{"compound": "orthorhombic Sc₃IrO", "space_group": "Cmcm, no. 63", "method": "the bands' velocities (r²SCAN, with PBEsol's spin-orbit correction)", "plasma energy ħω_p (r2SCAN) [eV]": 2.04}
{"compound": "tetragonal BaMg₂Pb₂", "space_group": "P4/nmm, no. 129", "method": "r²SCAN", "plasma energy ħω_p (r2SCAN) [eV]": 4.27, "ρ(300 K) for 8 nm × 8 nm wire from r2SCAN [uOhm cm]": 42.9, "phonon-limited resistivity at 77 K from the Ziman formula (r2SCAN) [uOhm cm]": 5.15, "r2SCAN Drude scattering time τ at 300 K [fs]": 11.6, "phonon-limited (1/ρ)(dρ/dT) at T = 300 K from r2SCAN [% per K]": 0.342, "resistivity anisotropy ρ_max/ρ_min": 28.70}
{"compound": "hexagonal Zr₅GaSb₃", "space_group": "P6₃/mcm, no. 193", "method": "the bands' velocities (r²SCAN, with PBEsol's spin-orbit correction)", "plasma energy ħω_p (r2SCAN) [eV]": 2.03}
{"compound": "hexagonal YCu₄Be", "space_group": "P-6m2, no. 187", "method": "r²SCAN", "plasma energy ħω_p (r2SCAN) [eV]": 5.96, "ρ(300 K) for 8 nm × 8 nm wire from r2SCAN [uOhm cm]": 17.3, "phonon-limited resistivity at 77 K from the Ziman formula (r2SCAN) [uOhm cm]": 2.69, "r2SCAN Drude scattering time τ at 300 K [fs]": 8.6, "phonon-limited (1/ρ)(dρ/dT) at T = 300 K from r2SCAN [% per K]": 0.367, "resistivity ratio of the least conductive to the most conductive direction at the r2SCAN level": 1.56}
{"compound": "orthorhombic Ta₃V₂B₆", "space_group": "Cmmm, no. 65", "method": "the bands' velocities (r²SCAN, with PBEsol's spin-orbit correction)", "plasma energy ħω_p (r2SCAN) [eV]": 4.44}
{"compound": "tetragonal Y₃Pd₂Au₃", "space_group": "P4/mmm, no. 123", "system": "spin-orbit: if heavy", "method": "the bands' velocities (r²SCAN, with PBEsol's spin-orbit correction)", "plasma energy ħω_p (r2SCAN) [eV]": 3.97}
{"compound": "tetragonal Sc₂BiO", "space_group": "P4/nmm, no. 129", "method": "r²SCAN", "plasma energy ħω_p (r2SCAN) [eV]": 3.25, "ρ(300 K) for 8 nm × 8 nm wire from r2SCAN [uOhm cm]": 43.1, "phonon-limited resistivity at 77 K from the Ziman formula (r2SCAN) [uOhm cm]": 5.63, "r2SCAN Drude scattering time τ at 300 K [fs]": 11.0, "phonon-limited (1/ρ)(dρ/dT) at T = 300 K from r2SCAN [% per K]": 0.384, "resistivity ratio of the least conductive to the most conductive direction at the r2SCAN level": 18.04}
{"compound": "LuPdGa2", "space_group": "Cmcm", "method": "the bands' velocities (r²SCAN, with PBEsol's spin-orbit correction)", "plasma energy ħω_p (r2SCAN) [eV]": 4.67}
{"compound": "cubic AuSb", "space_group": "Fm-3m, no. 225", "method": "the bands' velocities (r²SCAN, with PBEsol's spin-orbit correction)", "plasma energy ħω_p (r2SCAN) [eV]": 9.64}
{"compound": "orthorhombic Sc₃Cu₄Si₄", "space_group": "Immm, no. 71", "method": "r²SCAN", "plasma energy ħω_p (r2SCAN) [eV]": 3.17, "ρ(300 K) for 8 nm × 8 nm wire from r2SCAN [uOhm cm]": 31.8, "phonon-limited resistivity at 77 K from the Ziman formula (r2SCAN) [uOhm cm]": 1.90, "r2SCAN Drude scattering time τ at 300 K [fs]": 29.3, "phonon-limited (1/ρ)(dρ/dT) at T = 300 K from r2SCAN [% per K]": 0.391, "resistivity anisotropy ρ_max/ρ_min": 2.47}
{"compound": "tetragonal Zr₄AuIn₃", "space_group": "P4/mmm, no. 123", "method": "the bands' velocities (r²SCAN, with PBEsol's spin-orbit correction)", "plasma energy ħω_p (r2SCAN) [eV]": 3.91}
{"compound": "orthorhombic TmNiGe", "space_group": "Pnma, no. 62", "method": "r²SCAN", "plasma energy ħω_p (r2SCAN) [eV]": 3.75, "ρ(300 K) for 8 nm × 8 nm wire from r2SCAN [uOhm cm]": 35.7, "phonon-limited resistivity at 77 K from the Ziman formula (r2SCAN) [uOhm cm]": 6.05, "Drude relaxation time at 300 K [fs]": 10.1, "phonon-limited (1/ρ)(dρ/dT) at T = 300 K from r2SCAN [% per K]": 0.354, "resistivity ratio of the least conductive to the most conductive direction at the r2SCAN level": 1.88}
{"compound": "hexagonal Ti₂Ge", "space_group": "P-62m, no. 189", "method": "r²SCAN", "plasma energy ħω_p (r2SCAN) [eV]": 2.66, "ρ(300 K) for 8 nm × 8 nm wire from r2SCAN [uOhm cm]": 22.1, "phonon-limited resistivity at 77 K from the Ziman formula (r2SCAN) [uOhm cm]": 3.72, "r2SCAN Drude scattering time τ at 300 K [fs]": 19.3, "phonon-limited (1/ρ)(dρ/dT) at T = 300 K from r2SCAN [% per K]": 0.391, "resistivity ratio of the least conductive to the most conductive direction at the r2SCAN level": 5.67}
{"compound": "rhombohedral Hf₂CN", "space_group": "R-3m, no. 166", "method": "r²SCAN", "plasma energy ħω_p (r2SCAN) [eV]": 6.94, "ρ(300 K) for 8 nm × 8 nm wire from r2SCAN [uOhm cm]": 24.6, "phonon-limited resistivity at 77 K from the Ziman formula (r2SCAN) [uOhm cm]": 1.08, "r2SCAN Drude scattering time τ at 300 K [fs]": 9.3, "phonon-limited (1/ρ)(dρ/dT) at T = 300 K [% per K]": 0.458, "resistivity ratio of the least conductive to the most conductive direction at the r2SCAN level": 1.10}
{"compound": "cubic TiTc₂Sb", "space_group": "Fm-3m, no. 225", "method": "the bands' velocities (r²SCAN, with PBEsol's spin-orbit correction)", "plasma energy ħω_p (r2SCAN) [eV]": 4.23}
{"compound": "Y3Rh2Au3", "space_group": "P-62m", "method": "r²SCAN", "plasma energy ħω_p (r2SCAN) [eV]": 3.80, "ρ(300 K) for 8 nm × 8 nm wire from r2SCAN [uOhm cm]": 34.6, "phonon-limited resistivity at 77 K from the Ziman formula (r2SCAN) [uOhm cm]": 5.97, "r2SCAN Drude scattering time τ at 300 K [fs]": 11.6, "phonon-limited (1/ρ)(dρ/dT) at T = 300 K from r2SCAN [% per K]": 0.345, "resistivity ratio of the least conductive to the most conductive direction at the r2SCAN level": 1.44}
{"compound": "orthorhombic Sc₂ZrN₃", "space_group": "Immm, no. 71", "method": "r²SCAN", "plasma energy ħω_p (r2SCAN) [eV]": 5.62, "ρ(300 K) for 8 nm × 8 nm wire from r2SCAN [uOhm cm]": 22.3, "phonon-limited resistivity at 77 K from the Ziman formula (r2SCAN) [uOhm cm]": 0.42, "r2SCAN Drude scattering time τ at 300 K [fs]": 13.8, "phonon-limited (1/ρ)(dρ/dT) at T = 300 K [% per K]": 0.514, "resistivity ratio of the least conductive to the most conductive direction at the r2SCAN level": 1.13}
{"compound": "tetragonal CaIr₄Si₃", "space_group": "P4/mmm, no. 123", "method": "r²SCAN", "plasma energy ħω_p (r2SCAN) [eV]": 5.14, "ρ(300 K) for 8 nm × 8 nm wire from r2SCAN [uOhm cm]": 24.7, "phonon-limited resistivity at 77 K from the Ziman formula (r2SCAN) [uOhm cm]": 1.86, "r2SCAN Drude scattering time τ at 300 K [fs]": 15.7, "phonon-limited (1/ρ)(dρ/dT) at T = 300 K from r2SCAN [% per K]": 0.374, "resistivity ratio of the least conductive to the most conductive direction at the r2SCAN level": 1.22}
{"compound": "FeNiAl5", "space_group": "Amm2", "method": "r²SCAN", "plasma energy ħω_p (r2SCAN) [eV]": 1.90, "ρ(300 K) for 8 nm × 8 nm wire from r2SCAN [uOhm cm]": 69.7, "phonon-limited resistivity at 77 K from the Ziman formula (r2SCAN) [uOhm cm]": 5.44, "r2SCAN Drude scattering time τ at 300 K [fs]": 27.2, "phonon-limited (1/ρ)(dρ/dT) at T = 300 K from r2SCAN [% per K]": 0.391, "resistivity ratio of the least conductive to the most conductive direction at the r2SCAN level": 2.36}
{"compound": "B2 ScCd", "method": "r²SCAN", "plasma energy ħω_p (r2SCAN) [eV]": 4.40, "ρ(300 K) for 8 nm × 8 nm wire from r2SCAN [uOhm cm]": 27.9, "phonon-limited resistivity at 77 K from the Ziman formula (r2SCAN) [uOhm cm]": 3.28, "Drude relaxation time at 300 K [fs]": 13.82, "phonon-limited (1/ρ)(dρ/dT) at T = 300 K from r2SCAN [% per K]": 0.355, "resistivity ratio of the least conductive to the most conductive direction at the r2SCAN level": 1.00}
{"compound": "rhombohedral MgB", "space_group": "R-3m, no. 166", "method": "r²SCAN", "plasma energy ħω_p (r2SCAN) [eV]": 5.79, "ρ(300 K) for 8 nm × 8 nm wire from r2SCAN [uOhm cm]": 18.9, "phonon-limited resistivity at 77 K from the Ziman formula (r2SCAN) [uOhm cm]": 0.26, "r2SCAN Drude scattering time τ at 300 K [fs]": 25.2, "phonon-limited (1/ρ)(dρ/dT) at T = 300 K from r2SCAN [% per K]": 0.559, "resistivity ratio of the least conductive to the most conductive direction at the r2SCAN level": 1.66}
{"compound": "tetragonal KPd₆Se₂", "space_group": "P4/mmm, no. 123", "method": "r²SCAN", "plasma energy ħω_p (r2SCAN) [eV]": 2.63, "ρ(300 K) for 8 nm × 8 nm wire from r2SCAN [uOhm cm]": 79.4, "phonon-limited resistivity at 77 K from the Ziman formula (r2SCAN) [uOhm cm]": 14.82, "r2SCAN Drude scattering time τ at 300 K [fs]": 9.2, "phonon-limited (1/ρ)(dρ/dT) at T = 300 K from r2SCAN [% per K]": 0.349, "resistivity ratio of the least conductive to the most conductive direction at the r2SCAN level": 1.41}
{"compound": "tetragonal HfZrC₂", "space_group": "P4/mmm, no. 123", "method": "the bands' velocities (r²SCAN, with PBEsol's spin-orbit correction)", "plasma energy ħω_p (r2SCAN) [eV]": 3.17}
{"compound": "tetragonal TlY₅Te₄", "space_group": "I4/m, no. 87", "method": "r²SCAN", "plasma energy ħω_p (r2SCAN) [eV]": 3.44, "ρ(300 K) for 8 nm × 8 nm wire from r2SCAN [uOhm cm]": 51.3, "phonon-limited resistivity at 77 K from the Ziman formula (r2SCAN) [uOhm cm]": 7.30, "r2SCAN Drude scattering time τ at 300 K [fs]": 10.8, "phonon-limited (1/ρ)(dρ/dT) at T = 300 K from r2SCAN [% per K]": 0.349, "resistivity ratio of the least conductive to the most conductive direction at the r2SCAN level": 1.17}
{"compound": "monoclinic Ni₂Sb₃Te", "space_group": "Pm, no. 6", "method": "the bands' velocities (r²SCAN, with PBEsol's spin-orbit correction)", "plasma energy ħω_p (r2SCAN) [eV]": 4.24}
{"compound": "monoclinic Zr₅TaC₆", "space_group": "C2/m, no. 12", "method": "r²SCAN", "plasma energy ħω_p (r2SCAN) [eV]": 4.46, "ρ(300 K) for 8 nm × 8 nm wire from r2SCAN [uOhm cm]": 41.8, "phonon-limited resistivity at 77 K from the Ziman formula (r2SCAN) [uOhm cm]": 1.33, "Drude relaxation time at 300 K [fs]": 14.0, "phonon-limited (1/ρ)(dρ/dT) at T = 300 K from r2SCAN [% per K]": 0.491, "resistivity ratio of the least conductive to the most conductive direction at the r2SCAN level": 1.07}
{"compound": "monoclinic Ti₆C₅", "space_group": "C2/m, no. 12", "method": "r²SCAN", "plasma energy ħω_p (r2SCAN) [eV]": 3.46, "ρ(300 K) for 8 nm × 8 nm wire from r2SCAN [uOhm cm]": 28.6, "phonon-limited resistivity at 77 K from the Ziman formula (r2SCAN) [uOhm cm]": 0.55, "r2SCAN Drude scattering time τ at 300 K [fs]": 25.2, "phonon-limited (1/ρ)(dρ/dT) at T = 300 K from r2SCAN [% per K]": 0.543, "resistivity ratio of the least conductive to the most conductive direction at the r2SCAN level": 1.35}
{"compound": "monoclinic Hf₆CN₅", "space_group": "C2/m, no. 12", "method": "r²SCAN", "plasma energy ħω_p (r2SCAN) [eV]": 6.47, "ρ(300 K) for 8 nm × 8 nm wire from r2SCAN [uOhm cm]": 30.2, "phonon-limited resistivity at 77 K from the Ziman formula (r2SCAN) [uOhm cm]": 1.95, "r2SCAN Drude scattering time τ at 300 K [fs]": 7.0, "phonon-limited (1/ρ)(dρ/dT) at T = 300 K from r2SCAN [% per K]": 0.429, "resistivity anisotropy ρ_max/ρ_min": 1.31}
{"compound": "MoSi2-type Ti2Zn", "space_group": "I4/mmm", "method": "r²SCAN", "plasma energy ħω_p (r2SCAN) [eV]": 3.88, "ρ(300 K) for 8 nm × 8 nm wire from r2SCAN [uOhm cm]": 53.0, "ρph(77 K) from Ziman's resistivity formula [uOhm cm]": 6.54, "r2SCAN Drude scattering time τ at 300 K [fs]": 7.1, "phonon-limited (1/ρ)(dρ/dT) at T = 300 K from r2SCAN [% per K]": 0.372, "resistivity ratio of the least conductive to the most conductive direction at the r2SCAN level": 1.37}
{"compound": "Zr6CoSb2", "space_group": "P-62m", "method": "the bands' velocities (r²SCAN, with PBEsol's spin-orbit correction)", "plasma energy ħω_p (r2SCAN) [eV]": 3.19}
{"compound": "tetragonal ThSbTe", "space_group": "P4/nmm, no. 129", "method": "r²SCAN", "plasma energy ħω_p (r2SCAN) [eV]": 4.15, "ρ(300 K) for 8 nm × 8 nm wire from r2SCAN [uOhm cm]": 40.6, "phonon-limited resistivity at 77 K from the Ziman formula (r2SCAN) [uOhm cm]": 5.96, "r2SCAN Drude scattering time τ at 300 K [fs]": 9.7, "phonon-limited (1/ρ)(dρ/dT) at T = 300 K from r2SCAN [% per K]": 0.345, "resistivity anisotropy ρ_max/ρ_min": 22.65}
{"compound": "HfPtAl", "space_group": "P-62m", "method": "r²SCAN", "plasma energy ħω_p (r2SCAN) [eV]": 3.54, "ρ(300 K) for 8 nm × 8 nm wire from r2SCAN [uOhm cm]": 39.2, "phonon-limited resistivity at 77 K from the Ziman formula (r2SCAN) [uOhm cm]": 12.01, "r2SCAN Drude scattering time τ at 300 K [fs]": 6.2, "phonon-limited (1/ρ)(dρ/dT) at T = 300 K [% per K]": 0.353, "resistivity ratio of the least conductive to the most conductive direction at the r2SCAN level": 3.42}